Computed values

crystal & method & remark & migration barrier of the pair of substitutional F and a vacancy on Al sites (along [001]) [eV] & migration barrier of the pair of substitutional F and a vacancy on Al sites (along [1-20]) [eV] & migration barrier of the interstitial F (along [001]) [eV] & migration barrier of the interstitial F (along [1-20]) [eV] \\
\hline
diffusion of F along the fcc Al Σ5 (210)[001] symmetric tilt GB & RPBE & the same calculation in r2SCAN missed its lab check & 0.61 & 0.61 & 0.15 & 0.32 \\